First-principles data

Q: What does PBEsol ΔSCF on r2SCAN+rVV10 geometries give for a surface N atom (bonded to 4 Si; 1.9 Å below the adsorbate-free surface's top heavy atom; one of 2 alike) beside reacted AlCl3 (split into AlCl (on N) and 2 × Cl (on Si)) on pristine (101̄0) facet of β-phase Si₃N₄ (0.76 nm⁻² coverage) (remark: its lab check passed, but had no case like this; other products may be lower)?
A: The EB(N 1s) (adsorbate-free surface E_vac = 0, calibrated to one experimental line) is 404.01 eV and the N 1s CLS relative to the substrate component is 0.35 eV.